Calculations on orthorhombic CaF₃K (Pnma, orthorhombic) with r2SCAN yield an average Bader volume of K of 19.6 Å3, an average Bader volume of Ca of 11.5 Å3 and an average Bader volume of F of 17.2 Å3. Calculations on CCs₂O₃ (P2₁/c, monoclinic) with r2SCAN yield an average Bader volume of Cs of 35.2 Å3, an average Bader volume of C of 3.7 Å3 and an average Bader volume of O of 17.4 Å3. With r2SCAN+rVV10, we obtain for AuTeY₂ (Cmcm, orthorhombic) an average Bader volume of Y of 16.6 Å3, an average Bader volume of Au of 33.4 Å3 and an average Bader volume of Te of 39.0 Å3. With r2SCAN+rVV10, we obtain for AsBiGa₂ (P4̄m2, tetragonal) an average Bader volume of Ga of 19.6 Å3, an average Bader volume of Bi of 37.2 Å3 and an average Bader volume of As of 30.5 Å3. With r2SCAN, we obtain for Ba2MgAg4Zn3 (P-4m2) an average Bader volume of Ba of 27.8 Å3, an average Bader volume of Mg of 9.9 Å3, an average Bader volume of Ag of 28.5 Å3 and an average Bader volume of Zn of 20.2 Å3. With r2SCAN, we obtain for AuY₃Zn (Cmcm, orthorhombic) an average Bader volume of Y of 20.6 Å3, an average Bader volume of Au of 34.5 Å3 and an average Bader volume of Zn of 27.4 Å3. With r2SCAN, we obtain for F₈Li₂NaTi (P2/m, monoclinic) an average Bader volume of Na of 8.4 Å3, an average Bader volume of Li of 3.0 Å3, an average Bader volume of Ti of 6.4 Å3 and an average Bader volume of F of 14.8 Å3. With r2SCAN, we obtain for N₄Ta₂Zn (Fd3̄m, cubic) an average Bader volume of Zn of 11.2 Å3, an average Bader volume of Ta of 9.6 Å3 and an average Bader volume of N of 13.2 Å3. With r2SCAN, we obtain for HfMgPt₂ (Cmcm, orthorhombic) an average Bader volume of Mg of 5.6 Å3, an average Bader volume of Hf of 12.3 Å3 and an average Bader volume of Pt of 25.7 Å3. With r2SCAN, we obtain for Fe2Pd2Au (C2/m) an average Bader volume of Fe of 10.9 Å3, an average Bader volume of Pd of 16.2 Å3 and an average Bader volume of Au of 18.7 Å3. With r2SCAN+U, we obtain for GeLa₂NiO₆ (C2/m, monoclinic) an average Bader volume of La of 17.3 Å3, an average Bader volume of Ni of 8.3 Å3, an average Bader volume of Ge of 5.9 Å3 and an average Bader volume of O of 11.5 Å3. With r2SCAN, we obtain for Ca₂Ge₃HfPt₄ (P4̄m2, tetragonal) an average Bader volume of Ca of 13.3 Å3, an average Bader volume of Hf of 14.4 Å3, an average Bader volume of Pt of 24.7 Å3 and an average Bader volume of Ge of 17.3 Å3. With r2SCAN, we obtain for Ag2Cr2AsS6 (C2/m) an average Bader volume of Ag of 24.9 Å3, an average Bader volume of Cr of 9.5 Å3, an average Bader volume of As of 13.2 Å3 and an average Bader volume of S of 23.9 Å3. Calculations on Ag3InCl8 (C2/m) with r2SCAN+rVV10 yield an average Bader volume of Ag of 17.6 Å3, an average Bader volume of In of 13.6 Å3 and an average Bader volume of Cl of 27.7 Å3. Calculations on InNb₂Zn (I4/mmm, tetragonal) with r2SCAN yield an average Bader volume of Nb of 17.1 Å3, an average Bader volume of Zn of 16.1 Å3 and an average Bader volume of In of 20.3 Å3. Calculations on CuPPtSe₂ (Cmc2₁, orthorhombic) with r2SCAN yield an average Bader volume of Cu of 14.0 Å3, an average Bader volume of Pt of 18.3 Å3, an average Bader volume of P of 15.4 Å3 and an average Bader volume of Se of 22.5 Å3. With r2SCAN, we obtain for Ga₃N₃Ta₄Y₂ (C2/c, monoclinic) an average Bader volume of Y of 14.7 Å3, an average Bader volume of Ta of 14.7 Å3, an average Bader volume of Ga of 20.0 Å3 and an average Bader volume of N of 11.0 Å3. With r2SCAN+U+rVV10, we obtain for CrI₂·2H₂O (C2/m, monoclinic) an average Bader volume of Cr of 12.4 Å3, an average Bader volume of O of 18.2 Å3, an average Bader volume of H of 2.4 Å3 and an average Bader volume of I of 47.0 Å3. With r2SCAN, we obtain for Ag5Zn2Sn (I4/mmm) an average Bader volume of Ag of 18.1 Å3, an average Bader volume of Zn of 14.7 Å3 and an average Bader volume of Sn of 19.2 Å3. Calculations on Ge₆Ru₇Y₄ (Im3̄m, cubic) with r2SCAN yield an average Bader volume of Y of 13.6 Å3, an average Bader volume of Ru of 18.5 Å3 and an average Bader volume of Ge of 17.6 Å3. With r2SCAN, we obtain for Co₃Rh₂Se₈ (C2/m, monoclinic) an average Bader volume of Co of 10.6 Å3, an average Bader volume of Rh of 15.0 Å3 and an average Bader volume of Se of 22.1 Å3. With r2SCAN, we obtain for HfV6Sn4 (R-3m) an average Bader volume of Hf of 16.4 Å3, an average Bader volume of V of 12.8 Å3 and an average Bader volume of Sn of 24.2 Å3. Calculations on Cu₂Hf₃Se₈Tl₂ (C2/m, monoclinic) with r2SCAN+rVV10 yield an average Bader volume of Tl of 27.7 Å3, an average Bader volume of Cu of 13.3 Å3, an average Bader volume of Hf of 13.1 Å3 and an average Bader volume of Se of 29.8 Å3. With r2SCAN+rVV10, we obtain for Na₂PaSb₂Se₆ (C2/m, monoclinic) an average Bader volume of Na of 9.7 Å3, an average Bader volume of Pa of 21.6 Å3, an average Bader volume of Sb of 22.0 Å3 and an average Bader volume of Se of 36.6 Å3. With r2SCAN, we obtain for VCrCo (P4/nmm) an average Bader volume of V of 10.5 Å3, an average Bader volume of Cr of 12.9 Å3 and an average Bader volume of Co of 13.1 Å3. Calculations on CoFe₅ (P4/mmm, tetragonal) with r2SCAN yield an average Bader volume of Fe of 11.5 Å3 and an average Bader volume of Co of 11.9 Å3. Calculations on Ca₃La₃Si₄ (Amm2, orthorhombic) with r2SCAN yield an average Bader volume of Ca of 16.2 Å3, an average Bader volume of La of 27.6 Å3 and an average Bader volume of Si of 33.6 Å3. With r2SCAN, we obtain for Au₃MnZn₄ (C2/m, monoclinic) an average Bader volume of Mn of 12.7 Å3, an average Bader volume of Au of 19.5 Å3 and an average Bader volume of Zn of 13.4 Å3. With r2SCAN+rVV10, we obtain for Pt2Bi2Te (P21/m) an average Bader volume of Pt of 22.9 Å3, an average Bader volume of Bi of 25.9 Å3 and an average Bader volume of Te of 28.9 Å3. Calculations on AgCeMg (P6̄2m, hexagonal) with r2SCAN yield an average Bader volume of Ce of 25.7 Å3, an average Bader volume of Mg of 11.3 Å3 and an average Bader volume of Ag of 39.8 Å3. With r2SCAN, we obtain for ordered In₂.₅Ga₀.₅F₄ (I4̄, tetragonal) an average Bader volume of In of 28.4 Å3, an average Bader volume of Ga of 9.1 Å3 and an average Bader volume of F of 15.9 Å3. With r2SCAN, we obtain for CsP3O8 (P-3) an average Bader volume of Cs of 36.9 Å3, an average Bader volume of P of 2.7 Å3 and an average Bader volume of O of 14.5 Å3.